Relaxed structures from a DFT study of Cl substituting for Si at the coincidence interface of C54 TiSi2(001) with bcc Ta(110)

They can include metastable forms and reference structures, such as a clean host or a free molecule. Learned potentials proposed many of the starting structures, and made any amorphous part.

A slab (ClSi71Ta60Ti36), relaxed in r2SCAN with the first 33 atoms held:
168
Lattice="7.1153 4.1324 0 -7.2 12.3972 0 0 0 33.49" pbc="T T F"
Ta 2.035 4.507 12.971
Ta -0.79 9.544 13.303
Ta -2.353 11.867 13.297
Ta -1.022 14.981 13.343
Ta 0.564 1.54 13.354
Ta 3.406 1.986 13.377
Ta -0.773 4.052 13.422
Ta 4.842 4.965 13.412
Ta -2.115 6.433 13.356
Ta 0.659 7.025 13.376
Ta 3.507 7.469 13.354
Ta -3.633 8.828 13.431
Ta 0.491 12.584 13.43
Ta 2.095 10.055 13.56
Ta -5.242 11.346 13.56
Si 4.44 3.232 15.46
Si -0.367 5.791 15.47
Si -2.848 10.268 15.456
Si -0.292 11.151 15.455
Si 2.057 1.671 15.593
Ti 2.036 4.512 15.587
Si -3.042 7.256 15.608
Si 2.013 7.353 15.588
Si -0.079 14.169 15.589
Si -0.278 2.968 15.663
Ti 6.833 4.409 15.73
Si 4.355 6.055 15.655
Ti -0.439 8.493 15.702
Ti 4.353 8.743 15.731
Ti -2.695 12.928 15.699
Ti 1.993 12.774 15.815
Si 1.973 9.988 16.05
Si -5.097 11.433 16.051
Ta 1.314 2.972 6.507
Ta 4.163 3.528 6.511
Ta -0.099 5.486 6.513
Ta 2.75 6.041 6.508
Ta 5.59 6.573 6.518
Ta -1.557 7.956 6.532
Ta 1.312 8.522 6.531
Ta 4.16 9.089 6.517
Ta -2.995 10.424 6.543
Ta -0.142 10.984 6.543
Ta 2.704 11.539 6.54
Ta -4.448 12.887 6.529
Ta -1.579 13.453 6.53
Ta 1.275 14.002 6.538
Ta -0.18 16.454 6.515
Ta 0.605 1.457 8.72
Ta -0.817 3.963 8.709
Ta 2.033 4.507 8.686
Ta 4.882 5.051 8.707
Ta -2.239 6.445 8.747
Ta 0.606 7.007 8.72
Ta 3.459 7.557 8.721
Ta -0.834 9.474 8.749
Ta -2.303 11.934 8.747
Ta -3.742 14.402 8.717
Ta -0.898 14.964 8.743
Ta -3.698 8.911 8.771
Ta 2.022 10.036 8.767
Ta -5.159 11.373 8.764
Ta 0.561 12.497 8.77
Ta 1.279 2.923 10.995
Ta 4.162 3.523 11.012
Ta 6.998 4.079 11.043
Ta -0.097 5.489 11.017
Ta 2.787 6.09 10.993
Ta 5.591 6.575 11.049
Ta -1.533 7.944 11.042
Ta 4.183 9.069 11.049
Ta -1.605 13.463 11.036
Ta 1.333 8.558 11.071
Ta -3.013 10.414 11.061
Ta -0.126 10.994 11.063
Ta 2.705 11.528 11.111
Ta -4.468 12.851 11.068
Ta 1.272 14.013 11.108
Si 3.286 3.855 17.738
Si 0.789 5.182 17.741
Ti 0.883 2.434 17.829
Si -1.466 3.821 17.821
Si 5.544 5.218 17.808
Ti -1.558 6.553 17.766
Ti 3.196 6.6 17.831
Si 0.841 7.956 17.817
Si -1.625 9.279 17.812
Si -1.501 12.123 17.792
Si -3.966 13.462 17.81
Ti -1.567 14.869 17.75
Si -3.899 7.967 17.908
Ti -3.853 10.688 17.95
Si -6.332 12.126 17.945
Si 0.769 13.445 17.9
Si 3.202 9.302 17.954
Ti 0.729 10.722 17.957
Ti 3.227 2.471 19.942
Si 0.885 3.867 19.949
Si 5.644 3.85 19.939
Si 3.17 5.173 19.944
Si -1.606 13.468 19.926
Si 0.83 1.089 20.004
Si -1.596 5.18 19.977
Ti 0.834 6.558 19.961
Ti 5.584 6.58 19.983
Si -1.498 7.953 19.962
Si 3.241 7.954 20.03
Si -3.947 9.299 20.041
Si 0.794 9.27 20.014
Ti -1.548 10.708 19.963
Ti 3.195 10.706 20.029
Si -3.915 12.138 19.983
Si 0.852 12.113 20.03
Ti 0.811 14.846 20.014
Si -0.301 1.782 22.112
Si 2.001 3.142 22.104
Ti -0.341 4.52 22.113
Ti 4.413 4.521 22.083
Si 2.054 5.893 22.114
Si -0.392 7.227 22.138
Si -5.087 10.025 22.108
Si -0.34 10.026 22.124
Si -2.777 11.392 22.072
Si 1.969 11.383 22.12
Ti -5.134 12.786 22.099
Ti -0.391 12.788 22.101
Si -2.736 14.192 22.053
Si -0.441 15.528 22.094
Si -2.673 5.91 22.177
Si 4.369 7.257 22.151
Ti -2.736 8.599 22.151
Ti 2.017 8.638 22.162
Si 2.117 1.765 24.25
Si -0.314 3.127 24.242
Si 4.384 3.11 24.206
Ti 6.82 4.491 24.235
Si 4.436 5.87 24.242
Si -2.736 10.069 24.202
Si -5.125 11.382 24.227
Si -0.408 11.411 24.243
Ti -2.739 12.81 24.18
Ti 2.002 12.788 24.222
Si -0.318 14.18 24.229
Ti 2.006 4.521 24.318
Si -0.448 5.892 24.26
Si 1.913 7.191 24.288
Ti -0.289 8.695 24.3
Si 2.107 10.143 24.269
Si -2.722 7.257 24.448
Ti 4.311 8.604 24.378
Si 2.183 8.73 26.222
Si -1.404 3.483 26.345
Si -1.752 9.365 26.269
Si -6.209 11.988 26.332
Si -1.554 12.144 26.344
Ti -1.545 14.842 26.337
Ti 0.842 2.284 26.383
Si 3.353 3.697 26.412
Si 5.525 5.108 26.358
Ti 3.231 6.432 26.379
Ti 0.265 6.935 26.438
Ti -3.891 10.734 26.377
Ti 0.749 10.808 26.384
Si -3.913 13.427 26.357
Si 0.822 13.527 26.378
Si -4.172 8.115 26.581
Si 1.358 4.686 26.992
Cl -0.965 7.102 28.36

A slab (ClSi71Ta60Ti36), relaxed in r2SCAN with the first 33 atoms held:
168
Lattice="7.1153 4.1324 0 -7.2 12.3972 0 0 0 33.49" pbc="T T F"
Ta 2.035 4.507 12.971
Ta -0.79 9.544 13.303
Ta -2.353 11.867 13.297
Ta -1.022 14.981 13.343
Ta 0.564 1.54 13.354
Ta 3.406 1.986 13.377
Ta -0.773 4.052 13.422
Ta 4.842 4.965 13.412
Ta -2.115 6.433 13.356
Ta 0.659 7.025 13.376
Ta 3.507 7.469 13.354
Ta -3.633 8.828 13.431
Ta 0.491 12.584 13.43
Ta 2.095 10.055 13.56
Ta -5.242 11.346 13.56
Si 4.44 3.232 15.46
Si -0.367 5.791 15.47
Si -2.848 10.268 15.456
Si -0.292 11.151 15.455
Si 2.057 1.671 15.593
Ti 2.036 4.512 15.587
Si -3.042 7.256 15.608
Si 2.013 7.353 15.588
Si -0.079 14.169 15.589
Si -0.278 2.968 15.663
Ti 6.833 4.409 15.73
Si 4.355 6.055 15.655
Ti -0.439 8.493 15.702
Ti 4.353 8.743 15.731
Ti -2.695 12.928 15.699
Ti 1.993 12.774 15.815
Si 1.973 9.988 16.05
Si -5.097 11.433 16.051
Ta 1.314 2.972 6.507
Ta 4.163 3.527 6.511
Ta -0.099 5.486 6.513
Ta 2.75 6.041 6.508
Ta 5.59 6.573 6.518
Ta -1.557 7.955 6.532
Ta 1.311 8.522 6.531
Ta 4.16 9.088 6.517
Ta -2.995 10.424 6.543
Ta -0.142 10.983 6.543
Ta 2.704 11.539 6.539
Ta -4.447 12.887 6.529
Ta -1.579 13.453 6.53
Ta 1.275 14.001 6.538
Ta -0.18 16.454 6.515
Ta 0.605 1.456 8.72
Ta -0.818 3.963 8.709
Ta 2.032 4.506 8.686
Ta 4.882 5.05 8.707
Ta -2.239 6.445 8.746
Ta 0.606 7.007 8.72
Ta 3.459 7.557 8.721
Ta -0.834 9.474 8.749
Ta -2.303 11.934 8.747
Ta -3.742 14.402 8.717
Ta -0.898 14.964 8.742
Ta -3.698 8.911 8.771
Ta 2.022 10.036 8.766
Ta -5.159 11.373 8.764
Ta 0.561 12.497 8.77
Ta 1.278 2.923 10.995
Ta 4.162 3.523 11.012
Ta 6.998 4.078 11.043
Ta -0.098 5.489 11.016
Ta 2.787 6.09 10.993
Ta 5.591 6.574 11.049
Ta -1.533 7.944 11.042
Ta 4.183 9.068 11.049
Ta -1.605 13.463 11.036
Ta 1.333 8.558 11.07
Ta -3.012 10.414 11.061
Ta -0.126 10.993 11.063
Ta 2.705 11.528 11.111
Ta -4.469 12.851 11.068
Ta 1.272 14.013 11.108
Si 3.287 3.853 17.737
Si 0.792 5.18 17.741
Ti 0.882 2.433 17.832
Si -1.464 3.819 17.817
Si 5.543 5.213 17.808
Ti -1.559 6.552 17.761
Ti 3.198 6.598 17.828
Si 0.84 7.956 17.816
Si -1.628 9.284 17.805
Si -1.503 12.125 17.796
Si -3.967 13.46 17.815
Ti -1.569 14.864 17.755
Si -3.902 7.969 17.907
Si -6.332 12.121 17.947
Si 0.767 13.445 17.902
Si 3.202 9.303 17.952
Ti -3.857 10.691 17.951
Ti 0.726 10.721 17.956
Ti 3.235 2.471 19.947
Si 5.653 3.846 19.943
Si 3.176 5.174 19.943
Si -1.503 7.949 19.942
Si -1.611 13.461 19.939
Si 0.837 1.083 20.008
Si 0.893 3.862 19.956
Si -1.582 5.174 19.96
Ti 0.839 6.558 19.962
Ti 5.596 6.58 19.978
Si 3.245 7.954 20.018
Si -3.969 9.307 20.035
Si 0.787 9.274 20.011
Ti -1.561 10.704 19.964
Ti 3.191 10.708 20.028
Si -3.911 12.134 19.998
Si 0.834 12.112 20.039
Ti 0.807 14.841 20.02
Si -0.289 1.778 22.113
Si 2.01 3.142 22.112
Ti -0.333 4.52 22.112
Ti 4.421 4.522 22.078
Si -2.673 5.911 22.144
Si 2.082 5.916 22.122
Si -0.381 7.235 22.13
Si 4.378 7.262 22.122
Ti -2.727 8.62 22.106
Ti 2.008 8.638 22.139
Si -5.103 10.005 22.128
Si -0.344 10.022 22.12
Si -2.789 11.351 22.109
Si 1.948 11.38 22.129
Ti -5.135 12.78 22.111
Ti -0.413 12.762 22.13
Si -2.74 14.187 22.064
Si -0.434 15.521 22.106
Si 4.387 3.125 24.21
Ti 6.852 4.489 24.247
Si 4.461 5.897 24.219
Si -2.912 7.279 24.239
Si -2.701 10.02 24.244
Si -5.085 11.356 24.228
Ti -2.748 12.816 24.187
Si -0.32 14.164 24.238
Si 2.129 1.769 24.259
Si -0.3 3.129 24.256
Ti 2.052 4.533 24.313
Si -0.212 5.91 24.256
Si 1.994 7.287 24.311
Ti -0.351 8.649 24.263
Ti 4.404 8.631 24.315
Si 2.032 10.09 24.271
Si -0.469 11.373 24.329
Ti 1.978 12.764 24.278
Si -1.76 6.287 26.025
Si 5.533 5.137 26.306
Si 2.662 8.921 26.271
Si -6.116 11.939 26.344
Ti -1.546 14.867 26.329
Ti 0.855 2.322 26.399
Si -1.413 3.537 26.374
Si 3.345 3.724 26.428
Ti 3.304 6.465 26.397
Ti -3.856 10.625 26.352
Si -1.636 12.163 26.442
Si -3.919 13.469 26.368
Si 0.631 13.453 26.445
Ti 0.574 7.207 26.495
Ti 0.682 10.605 26.467
Si -4.467 8.116 26.791
Si 1.322 4.773 26.928
Cl -0.195 8.936 28.037

A slab (ClSi71Ta60Ti36), relaxed in r2SCAN with the first 33 atoms held:
168
Lattice="7.1153 4.1324 0 -7.2 12.3972 0 0 0 33.49" pbc="T T F"
Ta 2.035 4.507 12.971
Ta -0.79 9.544 13.303
Ta -2.353 11.867 13.297
Ta -1.022 14.981 13.343
Ta 0.564 1.54 13.354
Ta 3.406 1.986 13.377
Ta -0.773 4.052 13.422
Ta 4.842 4.965 13.412
Ta -2.115 6.433 13.356
Ta 0.659 7.025 13.376
Ta 3.507 7.469 13.354
Ta -3.633 8.828 13.431
Ta 0.491 12.584 13.43
Ta 2.095 10.055 13.56
Ta -5.242 11.346 13.56
Si 4.44 3.232 15.46
Si -0.367 5.791 15.47
Si -2.848 10.268 15.456
Si -0.292 11.151 15.455
Si 2.057 1.671 15.593
Ti 2.036 4.512 15.587
Si -3.042 7.256 15.608
Si 2.013 7.353 15.588
Si -0.079 14.169 15.589
Si -0.278 2.968 15.663
Ti 6.833 4.409 15.73
Si 4.355 6.055 15.655
Ti -0.439 8.493 15.702
Ti 4.353 8.743 15.731
Ti -2.695 12.928 15.699
Ti 1.993 12.774 15.815
Si 1.973 9.988 16.05
Si -5.097 11.433 16.051
Ta 1.315 2.972 6.508
Ta 4.163 3.528 6.511
Ta -0.099 5.486 6.513
Ta 2.75 6.041 6.508
Ta 5.59 6.573 6.518
Ta -1.556 7.955 6.533
Ta 1.312 8.522 6.532
Ta 4.16 9.089 6.517
Ta -2.995 10.424 6.543
Ta -0.142 10.983 6.543
Ta 2.704 11.539 6.54
Ta -4.447 12.886 6.529
Ta -1.579 13.453 6.53
Ta 1.275 14.001 6.538
Ta -0.18 16.454 6.515
Ta 0.606 1.456 8.72
Ta -0.817 3.963 8.709
Ta 2.033 4.507 8.686
Ta 4.882 5.051 8.707
Ta -2.239 6.445 8.747
Ta 0.606 7.007 8.72
Ta 3.459 7.557 8.721
Ta -0.834 9.474 8.749
Ta -2.303 11.934 8.748
Ta -3.742 14.402 8.718
Ta -0.898 14.964 8.743
Ta -3.698 8.911 8.771
Ta 2.022 10.036 8.767
Ta -5.159 11.373 8.764
Ta 0.561 12.497 8.77
Ta 1.279 2.922 10.995
Ta 4.162 3.523 11.012
Ta 6.998 4.078 11.043
Ta -0.097 5.489 11.017
Ta 2.787 6.09 10.993
Ta 5.591 6.574 11.049
Ta -1.533 7.944 11.043
Ta 4.183 9.068 11.049
Ta -1.605 13.463 11.036
Ta 1.333 8.558 11.071
Ta -3.012 10.414 11.061
Ta -0.126 10.993 11.063
Ta 2.705 11.528 11.111
Ta -4.469 12.851 11.069
Ta 1.272 14.013 11.108
Si 3.286 3.848 17.747
Si 0.789 5.173 17.741
Ti 0.879 2.431 17.835
Si -1.469 3.808 17.809
Si 5.539 5.208 17.81
Ti -1.56 6.551 17.757
Ti 3.192 6.593 17.828
Si 0.836 7.958 17.814
Si -1.629 9.301 17.796
Si -1.502 12.134 17.805
Si -3.968 13.466 17.821
Ti -1.57 14.868 17.756
Si -3.901 7.976 17.903
Si 3.205 9.301 17.949
Si -6.329 12.118 17.948
Si 0.765 13.451 17.9
Ti -3.854 10.699 17.952
Ti 0.728 10.729 17.951
Si -1.564 5.165 19.947
Si 3.168 5.164 19.947
Si -1.519 7.964 19.914
Si -1.624 13.473 19.949
Si 0.838 1.079 20.005
Ti 3.229 2.469 19.973
Si 5.646 3.844 19.95
Si 0.897 3.861 19.962
Ti 0.848 6.559 19.952
Ti 5.587 6.579 19.974
Si 3.248 7.95 20.012
Si -3.973 9.313 20.032
Si 0.798 9.282 19.999
Ti -1.564 10.712 19.975
Ti 3.199 10.709 20.016
Si -3.912 12.141 20.009
Si 0.837 12.113 20.027
Ti 0.796 14.844 20.029
Si -0.39 7.303 22.045
Si -0.307 1.745 22.097
Si 1.994 3.142 22.145
Ti -0.346 4.509 22.117
Ti 4.407 4.517 22.089
Si -2.653 5.885 22.113
Si 4.37 7.251 22.142
Ti -2.719 8.645 22.099
Ti 2.027 8.63 22.134
Si -5.083 10.04 22.123
Si -0.335 10.027 22.106
Si -2.788 11.402 22.125
Si 1.963 11.386 22.104
Ti -5.157 12.787 22.122
Ti -0.384 12.789 22.107
Si -2.743 14.182 22.122
Si -0.448 15.521 22.131
Si 2.06 5.905 22.151
Si -0.209 6.07 24.124
Si -2.946 7.245 24.15
Si -0.414 3.015 24.224
Si 4.42 5.88 24.206
Si 2.077 10.041 24.25
Si -0.369 11.38 24.23
Ti 2.006 12.77 24.234
Si 2.032 1.754 24.263
Si 4.38 3.161 24.258
Ti 6.763 4.481 24.278
Si 2.1 7.262 24.32
Ti -0.298 8.651 24.269
Ti 4.434 8.69 24.344
Si -2.696 10.004 24.269
Si -5.152 11.39 24.253
Ti -2.759 12.789 24.298
Si -0.319 14.137 24.257
Ti 1.947 4.53 24.406
Si -0.471 4.668 26.021
Si -1.864 6.73 26.12
Si 2.578 8.797 26.323
Si -6.272 11.93 26.34
Si -1.373 12.058 26.335
Ti -1.6 14.717 26.311
Ti 0.711 2.37 26.39
Si 3.343 3.559 26.446
Ti 3.537 6.392 26.42
Ti 0.652 7.027 26.427
Si -1.552 9.476 26.404
Ti -3.893 10.724 26.365
Ti 0.847 10.697 26.374
Si 0.834 13.432 26.421
Si -4.222 13.467 26.382
Si -4.112 8.102 26.575
Si 1.569 4.783 27.256
Cl 5.593 6.34 27.812

A slab (Si72Ta60Ti36), relaxed in r2SCAN with the first 33 atoms held:
168
Lattice="7.1153 4.1324 0 -7.2 12.3972 0 0 0 33.49" pbc="T T F"
Ta 2.035 4.507 12.971
Ta -0.79 9.544 13.303
Ta -2.353 11.867 13.297
Ta -1.022 14.981 13.343
Ta 0.564 1.54 13.354
Ta 3.406 1.986 13.377
Ta -0.773 4.052 13.422
Ta 4.842 4.965 13.412
Ta -2.115 6.433 13.356
Ta 0.659 7.025 13.376
Ta 3.507 7.469 13.354
Ta -3.633 8.828 13.431
Ta 0.491 12.584 13.43
Ta 2.095 10.055 13.56
Ta -5.242 11.346 13.56
Si 4.44 3.232 15.46
Si -0.367 5.791 15.47
Si -2.848 10.268 15.456
Si -0.292 11.151 15.455
Si 2.057 1.671 15.593
Ti 2.036 4.512 15.587
Si -3.042 7.256 15.608
Si 2.013 7.353 15.588
Si -0.079 14.169 15.589
Si -0.278 2.968 15.663
Ti 6.833 4.409 15.73
Si 4.355 6.055 15.655
Ti -0.439 8.493 15.702
Ti 4.353 8.743 15.731
Ti -2.695 12.928 15.699
Ti 1.993 12.774 15.815
Si 1.973 9.988 16.05
Si -5.097 11.433 16.051
Ta 1.315 2.972 6.508
Ta 4.163 3.528 6.511
Ta -0.099 5.486 6.513
Ta 2.75 6.041 6.508
Ta 5.59 6.573 6.518
Ta -1.557 7.956 6.532
Ta 1.312 8.522 6.531
Ta 4.16 9.089 6.517
Ta -2.995 10.424 6.543
Ta -0.142 10.983 6.543
Ta 2.704 11.539 6.54
Ta -4.448 12.887 6.529
Ta -1.579 13.453 6.53
Ta 1.275 14.001 6.538
Ta -0.18 16.454 6.515
Ta 0.606 1.456 8.72
Ta -0.817 3.963 8.709
Ta 2.033 4.507 8.686
Ta 4.882 5.051 8.707
Ta -2.239 6.445 8.747
Ta 0.606 7.007 8.72
Ta 3.459 7.557 8.721
Ta -0.834 9.474 8.749
Ta -2.303 11.934 8.747
Ta -3.742 14.402 8.718
Ta -0.898 14.964 8.743
Ta -3.698 8.911 8.771
Ta 2.022 10.036 8.767
Ta -5.159 11.373 8.764
Ta 0.561 12.497 8.77
Ta 1.279 2.922 10.995
Ta 4.162 3.523 11.012
Ta 6.998 4.079 11.043
Ta -0.097 5.489 11.017
Ta 2.787 6.09 10.993
Ta 5.591 6.574 11.049
Ta -1.533 7.944 11.042
Ta 4.183 9.068 11.049
Ta -1.605 13.463 11.036
Ta 1.333 8.558 11.07
Ta -3.012 10.414 11.061
Ta -0.126 10.994 11.063
Ta 2.705 11.528 11.111
Ta -4.468 12.851 11.068
Ta 1.272 14.013 11.108
Si 3.291 3.854 17.743
Si 0.787 5.178 17.742
Ti 0.883 2.435 17.832
Si -1.466 3.81 17.814
Si 5.539 5.213 17.815
Ti -1.561 6.549 17.757
Ti 3.194 6.594 17.832
Si 0.84 7.955 17.817
Si -1.631 9.292 17.793
Si -1.502 12.131 17.795
Si -3.964 13.467 17.814
Ti -1.567 14.871 17.756
Si -3.903 7.968 17.905
Ti -3.854 10.694 17.947
Si -6.329 12.12 17.946
Si 0.769 13.45 17.901
Si 3.198 9.296 17.954
Ti 0.726 10.725 17.954
Si -1.579 5.166 19.949
Si -1.52 7.956 19.923
Si -1.613 13.472 19.937
Si 0.844 1.084 19.997
Ti 3.228 2.473 19.957
Si 5.645 3.849 19.953
Si 0.9 3.865 19.955
Si 3.166 5.166 19.956
Ti 0.845 6.556 19.962
Ti 5.585 6.581 19.989
Si 3.248 7.948 20.028
Si -3.971 9.308 20.028
Si 0.792 9.278 20.004
Ti -1.558 10.706 19.959
Ti 3.193 10.704 20.026
Si -3.907 12.14 19.988
Si 0.837 12.115 20.029
Ti 0.799 14.849 20.027
Si -0.3 1.726 22.09
Si 2.003 3.149 22.139
Ti -0.343 4.522 22.101
Ti 4.418 4.529 22.101
Si -2.67 5.861 22.139
Si -0.402 7.282 22.059
Ti -2.733 8.623 22.103
Ti 2.002 8.622 22.144
Si -5.09 10.03 22.119
Si -0.35 10.024 22.118
Si -2.782 11.381 22.078
Si 1.947 11.371 22.109
Ti -5.128 12.792 22.103
Ti -0.393 12.788 22.112
Si -2.732 14.204 22.067
Si -0.426 15.544 22.142
Si 2.062 5.902 22.161
Si 4.381 7.261 22.174
Si -0.216 3.045 24.132
Si 2.166 1.726 24.241
Si 4.454 3.138 24.245
Si 4.308 5.852 24.223
Si -0.309 6.008 24.155
Si -2.968 7.233 24.164
Si -2.715 10.017 24.238
Si -5.12 11.39 24.236
Ti -2.712 12.795 24.18
Ti 1.98 12.763 24.233
Ti 6.813 4.538 24.322
Si 2.008 7.295 24.312
Ti -0.338 8.643 24.276
Si 2.028 10.054 24.266
Si -0.42 11.392 24.258
Si -0.311 14.169 24.251
Ti 1.947 4.53 24.443
Ti 4.418 8.634 24.427
Si -0.446 4.551 26.099
Si 5.643 6.443 26.122
Si -1.952 6.649 26.157
Si -6.184 11.964 26.328
Ti -1.541 14.775 26.348
Ti 1.024 2.342 26.375
Si 3.482 3.733 26.427
Ti 3.21 6.456 26.431
Ti 0.57 6.934 26.413
Si 2.467 8.871 26.351
Si -1.603 9.47 26.375
Ti -3.901 10.675 26.378
Ti 0.77 10.762 26.406
Si -1.565 12.14 26.364
Si -3.913 13.386 26.351
Si 0.825 13.46 26.405
Si -4.113 8.065 26.549
Si 1.554 4.714 27.362

A slab (ClSi71Ta60Ti36), relaxed in r2SCAN with the first 33 atoms held:
168
Lattice="7.1153 4.1324 0 -7.2 12.3972 0 0 0 33.49" pbc="T T F"
Ta 2.035 4.507 12.971
Ta -0.79 9.544 13.303
Ta -2.353 11.867 13.297
Ta -1.022 14.981 13.343
Ta 0.564 1.54 13.354
Ta 3.406 1.986 13.377
Ta -0.773 4.052 13.422
Ta 4.842 4.965 13.412
Ta -2.115 6.433 13.356
Ta 0.659 7.025 13.376
Ta 3.507 7.469 13.354
Ta -3.633 8.828 13.431
Ta 0.491 12.584 13.43
Ta 2.095 10.055 13.56
Ta -5.242 11.346 13.56
Si 4.44 3.232 15.46
Si -0.367 5.791 15.47
Si -2.848 10.268 15.456
Si -0.292 11.151 15.455
Si 2.057 1.671 15.593
Ti 2.036 4.512 15.587
Si -3.042 7.256 15.608
Si 2.013 7.353 15.588
Si -0.079 14.169 15.589
Si -0.278 2.968 15.663
Ti 6.833 4.409 15.73
Si 4.355 6.055 15.655
Ti -0.439 8.493 15.702
Ti 4.353 8.743 15.731
Ti -2.695 12.928 15.699
Ti 1.993 12.774 15.815
Si 1.973 9.988 16.05
Si -5.097 11.433 16.051
Ta 1.315 2.972 6.508
Ta 4.163 3.527 6.512
Ta -0.099 5.486 6.513
Ta 2.75 6.041 6.508
Ta 5.59 6.573 6.518
Ta -1.557 7.955 6.533
Ta 1.312 8.522 6.531
Ta 4.16 9.089 6.517
Ta -2.995 10.424 6.543
Ta -0.142 10.983 6.543
Ta 2.704 11.54 6.54
Ta -4.448 12.887 6.53
Ta -1.579 13.453 6.53
Ta 1.275 14.002 6.538
Ta -0.18 16.454 6.515
Ta 0.606 1.457 8.72
Ta -0.817 3.963 8.71
Ta 2.033 4.507 8.686
Ta 4.882 5.051 8.708
Ta -2.239 6.445 8.747
Ta 0.606 7.007 8.72
Ta 3.459 7.557 8.721
Ta -0.834 9.474 8.749
Ta -2.303 11.934 8.747
Ta -3.742 14.402 8.718
Ta -0.898 14.964 8.743
Ta -3.698 8.911 8.771
Ta 2.022 10.036 8.767
Ta -5.159 11.373 8.764
Ta 0.561 12.497 8.77
Ta 1.279 2.922 10.995
Ta 4.162 3.523 11.012
Ta 6.998 4.079 11.043
Ta -0.098 5.489 11.017
Ta 2.787 6.09 10.993
Ta 5.591 6.574 11.049
Ta -1.533 7.944 11.042
Ta 4.183 9.069 11.049
Ta -1.605 13.463 11.036
Ta 1.333 8.557 11.071
Ta -3.012 10.414 11.061
Ta -0.126 10.993 11.063
Ta 2.705 11.528 11.111
Ta -4.468 12.851 11.068
Ta 1.272 14.013 11.108
Si 3.285 3.853 17.743
Si 0.789 5.177 17.746
Ti -1.568 14.87 17.747
Ti 0.879 2.435 17.837
Si -1.467 3.816 17.82
Si 5.542 5.215 17.808
Ti -1.559 6.55 17.765
Ti 3.195 6.596 17.829
Si 0.836 7.951 17.815
Si -1.626 9.28 17.809
Si -1.501 12.13 17.79
Si -3.968 13.466 17.813
Si -3.899 7.971 17.904
Ti 0.725 10.724 17.949
Si -6.33 12.128 17.949
Si 0.77 13.452 17.896
Si 3.203 9.3 17.95
Ti -3.852 10.694 17.951
Si 5.645 3.848 19.939
Si 3.167 5.17 19.945
Si -1.615 13.474 19.926
Si 0.82 1.087 20.018
Ti 3.222 2.468 19.955
Si 0.881 3.865 19.97
Si -1.58 5.169 19.968
Ti 0.84 6.558 19.965
Ti 5.585 6.577 19.983
Si -1.496 7.949 19.951
Si 3.245 7.952 20.02
Si -3.956 9.303 20.038
Si 0.798 9.274 19.999
Ti -1.558 10.712 19.957
Ti 3.198 10.705 20.02
Si -3.913 12.137 19.999
Si 0.839 12.116 20.016
Ti 0.809 14.844 20.018
Si -0.304 1.801 22.131
Si 2.001 3.141 22.122
Ti -0.348 4.523 22.148
Ti 4.408 4.514 22.079
Si -2.672 5.901 22.142
Si 2.069 5.901 22.137
Si -0.392 7.218 22.131
Si 4.362 7.25 22.138
Ti -2.714 8.627 22.128
Ti 2.005 8.619 22.137
Si -5.076 10.039 22.122
Si -0.341 10.031 22.083
Si -2.782 11.381 22.099
Si 1.969 11.417 22.09
Ti -5.144 12.78 22.114
Ti -0.391 12.796 22.09
Si -2.741 14.169 22.063
Si -0.443 15.529 22.094
Si 4.41 3.119 24.197
Ti 6.832 4.488 24.237
Si 4.423 5.864 24.23
Si -2.903 7.248 24.247
Ti -0.277 8.699 24.218
Si 2.053 10.117 24.195
Si -0.379 11.4 24.209
Ti -2.729 12.787 24.225
Ti 2.015 12.788 24.236
Si -0.311 14.168 24.23
Si 2.089 1.757 24.252
Si -0.365 3.164 24.327
Ti 2.015 4.504 24.315
Si -0.249 5.93 24.32
Si 1.96 7.216 24.349
Ti 4.355 8.621 24.337
Si -2.654 10.008 24.28
Si -5.125 11.376 24.261
Si -1.832 6.221 26.128
Si 2.483 8.915 26.197
Si 3.339 3.671 26.298
Si 5.516 5.144 26.291
Si -1.451 12.046 26.3
Ti -1.57 14.807 26.327
Ti 0.844 2.323 26.385
Ti 3.277 6.446 26.441
Si -1.527 9.366 26.43
Ti -3.858 10.69 26.38
Ti 0.806 10.761 26.375
Si -6.216 12.037 26.366
Si -3.997 13.45 26.356
Si 0.806 13.519 26.391
Si -1.435 3.618 26.479
Ti 0.429 7.316 26.506
Si -4.178 8.111 26.592
Cl 1.687 6.28 28.28
